Computed values

| crystal | space group | system | method | result |
|---|---|---|---|---|
| monoclinic ordered Ta₀.₂₅Nb₀.₇₅O₂ | #12 | P = 15 GPa | r²SCAN | density of states within about 0.4 eV of the Fermi level 0.374 states/eV per atom |
| In3Ag5 | Pm | - | SevenNet-0 (machine-learned potential) | formation energy 0.0 eV/atom |